Simulation summary

According to ωB97M-V//ωB97X-D3(BJ), the homogeneous gas reaction in which BBr₃ and SiH(CH₃)₃ swap ligands to yield BHBr₂ and SiBr(CH₃)₃ has an Eckart transmission coefficient for the highest-energy transition state at 100 °C of 1, an Eckart transmission coefficient for the highest-energy transition state at 200 °C of 1, an Eckart transmission coefficient for the highest-energy transition state at 300 °C of 1 and an Eckart transmission coefficient for the highest-energy transition state at 400 °C of 1.
At the HSE06-D3(BJ)//r2SCAN+rVV10 with a ωB97M-V cluster correction level, the reaction O-SiH(NMe2)(OH)* + H2O → O-SiH(OH)2* + HNMe2 (co-reactant's ligand exchange; following O-H* + SiH(NMe2)3 → O-SiH(NMe2)2* + HNMe2 and then O-SiH(NMe2)2* + H2O → O-SiH(NMe2)(OH)* + HNMe2; the grafted Si is bonded to one O of the surface) on α-cristobalite SiO2(101) with 4.9 single silanols per nm² (1.63 nm² cell) (remark: not checked against measurements; the by-product is still bonded) shows an energy of the adsorbed products relative to the separated reactants, prior to desorption of -0.27 eV and an energy required to desorb the gaseous product of 0.26 eV.
According to DLPNO-CCSD(T)/CBS//B3LYP-D4 plus ωB97M-V/SMD solvation with no outer waters and a literature proton hydration energy, the reaction [Au(C₅H₇O₂)(H₂O)₃]²⁺ ⇌ [Au(C₅H₇O₂)(OH)(H₂O)₂]⁺ + H⁺ in aqueous solution (ligand, in any protonation state: acetylacetonate) (remark: the same calculation in ωB97M-V/SMD missed its lab check; the method's mean absolute error on like measurements is 4.4 log units; a structure keeps a stray imaginary mode) has a −log₁₀ Ka (T = 25 °C) of -9.9.
At the DFT-r2SCAN level, an O atom (bonded to 2 In and 2 Zn; 2.87 Å from the defect) at interstitial H (charge -1; as H on metal; nearest metals In at 1.9 Å, In at 2.0 Å, Zn at 2.5 Å, Zn at 2.8 Å and In at 3.0 Å) in a-In-Zn-O (cation ratio In:Zn = 2:1) (remark: not checked against measurements; a learned potential made the glass; usually not the lowest form at this charge; without the cell's charged background, about 0.2 eV higher per unit of positive charge; with the core hole its sign may differ) shows an initial-state chemical shift of the O 1s binding energy from its mean in the defect-free film of -0.15 eV and an initial-state chemical shift of the O 1s XPS binding energy from the same atom's defect-free value of -0.16 eV.
According to r2SCAN molecular dynamics, the Ga primary knock-on atom (PKA) in cubic gallium phosphide (GaP) (F-43m) (single 17.2 eV recoil along [-1 -0.72 0.65] in a 144-atom cell at 0 K, 4-fold P coordination, launched 11° from the vector to a bonded neighbour, initial line of flight passing 0.5 Å from the P atom 2.3 Å ahead) has an instantaneous KE of the primary recoil (t = 650.77 fs) of 0.36 eV.
At the LAK on r2SCAN geometries level, an O atom (bonded to 4 Zn; 3.57 Å from the defect) at an O vacancy with one H 3.1 Å away (charge -1; as H on metal; the missing O was bonded to 1 In, 1 Ga and 2 Zn; the metals nearest to the vacant site are In at 1.7 Å, In at 2.1 Å, Zn at 2.2 Å, Ga at 2.7 Å and Zn at 3.2 Å) in amorphous mixed oxide of indium, gallium and zinc in the atomic proportions 1:1:2 (remark: such values missed their lab check; a learned potential made the glass; metals trap two of the electrons, and in HSE06 such forms are almost never as stable as charge +1; includes a lasting rearrangement of the glass) shows a ¹⁷O C_Q of 5.17 MHz.
According to DFT-r2SCAN, a complex of the Zr vacancy and a P-for-Si substitution (V_Zr–P_Si) in tetragonal zirconium silicate (ZrSiO₄) (I4₁/amd) (charge -1, atom: O with 1 O at 1.49 Å and 1 Si at 1.70 Å, 1.9 Å from the defect) has a ground-state partial charge on oxygen from Bader analysis of -0.79 e and a Δq_Bader(O) relative to the pristine bulk of 0.69 e.
At the r2SCAN+rVV10 level, GaMe3 adsorbed on bare monoclinic WO3(001) (non-dissociative adsorption, θ = 0.92 nm⁻²) (remark: at best metastable, as a reacted form is lower in r2SCAN+rVV10) shows a minimum Ga-O distance between adsorbate Ga and surface O of 2.19 Å and a largest Ga-C bond length change upon adsorption of 0.047 Å.
According to HSE06 on r2SCAN geometries, an O atom (bonded to 1 In and 2 Ga at 1.82 to 2.27 Å) in amorphous In-Ga oxide (In:Ga = 1:1) (defect-free, quenched sample 6) (remark: such values missed their lab check; a learned potential made the glass) has a ¹⁷O C_Q of -4.16 MHz.
At the LAK on r2SCAN geometries level, an O atom (bonded to 3 In; 3.10 Å from the defect) at an O vacancy holding one H (charge -1; as H on metal; the missing O was bonded to 2 In and 2 Ga; nearest metals Ga at 1.7 Å, Ga at 1.9 Å, In at 2.9 Å, In at 3.4 Å and In at 3.4 Å) in amorphous mixed oxide of indium, gallium and zinc in the atomic proportions 3:2:1 (remark: such values missed their lab check; a learned potential made the glass; it may ionize in a larger cell; metals trap two of the electrons, and in HSE06 such forms are almost never as stable as charge +1; includes a lasting rearrangement of the glass) shows a ¹⁷O C_Q of 4.40 MHz.
At the DD-PBE0 on HSE06 geometries level, a complex of a Si-for-In substitution and a Mg-for-In substitution (Si_In–Mg_In) in bixbyite indium oxide (charge +1, spin 1/2, on the In site with 6 O at a mean 2.18 Å and the In site with 6 O at a mean 2.19 Å, about C1 symmetry, nucleus: Mg with 5 O at 2.06 to 2.15 Å, part of the defect, 2.13 Å from the atom with the most spin) (remark: a lower, rearranged state exists; the isotropic part lacks core polarization) shows an isotropic hyperfine constant a(²⁵Mg) of 2.31 MHz and an axial component b of the ²⁵Mg hyperfine tensor (A∥ = A_iso + 2b) of -0.27 MHz.
At the r2SCAN+rVV10 level, a free-standing (0001) film of 6 cation layers cut from wurtzite (P63mc) ZnO (2×2 cell, with 1 × (Cl⁻ added on the positive face and H⁺ added on the negative face) per 36 Å² cell) (remark: not checked against measurements) shows a bond length averaged over cation layer 1 counting inward from the face toward which the polarization points of 1.990 Å, a bond length averaged over cation layer 2 counting inward from the face toward which the polarization points of 1.949 Å, a bond length averaged over cation layer 3 counting inward from the face toward which the polarization points of 1.947 Å, a bond length averaged over cation layer 4 counting inward from the face toward which the polarization points of 1.948 Å, a bond length averaged over cation layer 5 counting inward from the face toward which the polarization points of 1.948 Å and a bond length averaged over cation layer 6 counting inward from the face toward which the polarization points of 1.928 Å.
According to binary-encounter-Bethe (BEB) theory on G0W0 levels//ωB97X-D3(BJ), gaseous SiH3(NHtBu) (name: (tert-butylamino)silane) (remark: not checked against measurements) has a σ_ion (total, electron impact, 10 eV) of 0.125 Å², a σ_ion (total, electron impact, 12 eV) of 0.431 Å², a σ_ion (total, electron impact, 15 eV) of 2.28 Å², a σ_ion (total, electron impact, 20 eV) of 6.59 Å², a σ_ion (total, electron impact, 30 eV) of 12.8 Å² and a σ_ion (total, electron impact, 50 eV) of 17.6 Å².
At the BEEF-vdW on rescaled rev-vdW-DF2 geometries level, one Ag_Si substitutional defect at 2.7 Å depth under the h-MoSi₂(10-11) surface with Si termination (remark: the same calculation in rev-vdW-DF2 missed its lab check on pure metals) shows an Ag_Si defect formation energy with chemical potentials from solid Ag and solid Si of 2.51 eV and a segregation energy ΔE_seg referenced to a like site 4.5 Å beneath the surface (negative values favour this site) of -0.23 eV.
At the harmonic transition-state theory on optB88-vdW//rev-vdW-DF2 level, the dissociation of adsorbed AlH(CH₃)₂ into adsorbed Al(CH₃)₂ and H on the Br-covered, Al-terminated Al₃Ta(110) surface (7.2 Br nm⁻²) (supercell area of 1.4 nm²) (remark: the same calculation in rev-vdW-DF2 missed its lab check on clean surfaces' barriers; the layer has a lower arrangement that the search missed; the barrier may be too high, as the path starts above the reactants' lowest state; the saddle has no imaginary mode on a rigid slab; the surface itself rearranges; counts from the reactant's rearranged layer; the top may be too high, as its layer is in a higher form than the reactant's; may include a further rebuilding of the surface; any barrier to entering the layer is left out) shows a common logarithm of the reaction probability per surface collision from the gas phase at 300 °C, layer blocking not included of -6.7.
According to r2SCAN on HSE06 geometries, a complex of a Be-for-Si substitution and a Be-for-Si substitution (Be_Si–Be_Si) in 4H-silicon carbide (4H polytype, charge -1, spin 1/2, on the hexagonal site of Si and the hexagonal site of Si, about C1 symmetry, nucleus: Be with 3 C at 1.80 to 1.81 Å, part of the defect, 3.86 Å from the atom with the most spin) has an A_iso(⁹Be) of -0.27 MHz, an axial component b of the beryllium-9 hyperfine tensor (A∥ = A_iso + 2b) of -0.20 MHz, a CQ(⁹Be) of 2.02 MHz and a local spin population from Voronoi analysis of -0.004 electrons.
At the LAK with a full core hole on r2SCAN geometries level, an O atom (neighbours Zn at 1.85 Å (which has 3 O), Ga at 1.85 Å (4 O), Zn at 2.00 Å (4 O), Zn at 2.40 Å (4 O); 3.93 Å from the defect) at an O vacancy (charge +2; the missing O was bonded to 1 In and 3 Zn; nearest metals Zn at 2.2 Å, In at 2.3 Å, Zn at 2.3 Å, Zn at 2.9 Å and Zn at 3.7 Å) in amorphous mixed oxide of indium, gallium and zinc in the atomic proportions 5:1:6 (convolved with a 1 eV broadening function, energies calibrated on the observed peak of ZnO) (remark: not checked against measurements; a learned potential made the glass; includes a lasting rearrangement of the glass) shows a maximum cross-section σ_max of the 1st of 4 O K-edge absorption peaks of 1.03 Mb, a σ_abs at O K-edge peak 2 of 4 of 0.96 Mb, a peak absorption cross section σ_peak at the oxygen K edge (3rd peak out of 4) of 0.38 Mb and an O K-edge XAS intensity at the top of peak 4 of 4 (as a cross section) of 0.42 Mb.
According to binary-encounter-Bethe (BEB) theory on G0W0 levels//ωB97X-D3(BJ), gaseous FeS (name: iron monosulfide) (remark: not checked against measurements) has a k_ion (Maxwellian electrons, kBT = 2 eV) of 8.1e-16 m³/s, a k_ion (Maxwellian electrons, kBT = 3 eV) of 4.6e-15 m³/s, a k_ion (Maxwellian electrons, kBT = 5 eV) of 2.2e-14 m³/s and a k_ion (Maxwellian electrons, kBT = 10 eV) of 8.4e-14 m³/s.
According to LAK on r2SCAN geometries, an O atom (bonded to 2 In and 1 Zn; 3.67 Å from the defect) at interstitial H (charge -1; as a hydroxyl; nearest metals In at 2.6 Å, In at 2.6 Å, In at 2.8 Å, In at 2.9 Å and Zn at 2.9 Å) in amorphous mixed oxide of indium, gallium and zinc in the atomic proportions 10:1:1 (remark: such values missed their lab check; a learned potential made the glass; metals trap two of the electrons, and in HSE06 such forms are almost never as stable as charge +1; includes a lasting rearrangement of the glass) has a ¹⁷O C_Q of 2.85 MHz.
According to HISS, interstitial H near the Ge(001)/HfO₂ interface (2.3 Å into the Ge from interface 2, the lower (001) face of Ge against HfO2, bonded to 2 Ge at charge +1, bonded to 1 Ge at charge -1, Fermi level at the VBM of Ge, against H2 molecules) (remark: one site in one model; its depth differs with its charge; not checked against measurements) has a formation energy (q = -1) of 0.80 eV.
According to rev-vdW-DF2, dissociation of adsorbed Ni(CO) into adsorbed Ni and adsorbed CO on Si-terminated NiSi₂(111) precovered with 10.4 Si atoms/nm² (supercell area of 1.15 nm²) (remark: this method missed its lab check on clean surfaces' barriers; the surface itself rearranges; it binds differently on the clean surface; the clean surface's value is doubtful) has a difference in gas-referenced transition-state energy between the covered and clean surfaces (covered − clean) of 0.28 eV.
At the DFT-r2SCAN level, interstitial K in amorphous Ti₃₈B₂₅N₃₇ (geometry-optimized from the largest cavities, site average) (remark: not checked against measurements; a learned potential made the glass) shows a heat of solution relative to bulk K of 2.01 eV.
According to DD-PBE0 on HSE06 geometries, Na on Mg's site next to Na on Mg's site in MgO (Fm-3m) (charge 0, spin 1, about D2h symmetry, nucleus: Mg with 6 O at 2.07 to 2.19 Å, 2.19 Å from the atom with the most spin, mean of 4 alike) (remark: HSE06, which gave the structure, may spread the hole too far; the isotropic part lacks core polarization) has an isotropic hyperfine constant a(²⁵Mg) of 0.90 MHz and an axial component b of the ²⁵Mg hyperfine tensor (A∥ = A_iso + 2b) of -0.11 MHz.
According to DFT-r2SCAN, an O atom (bonded to 4 In at 2.19 to 2.25 Å) in a-In-Zn-O (cation ratio In:Zn = 5:1) (pristine, quenched model 7) (remark: such values missed their lab check; a learned potential made the glass) has a ¹⁷O C_Q of 1.80 MHz and a quadrupolar asymmetry of 0.77.